TiRb2BrCl5 in I4mm, #107 | MS1 (remark: doubtful) | electron effective mass m* 3.07 m_0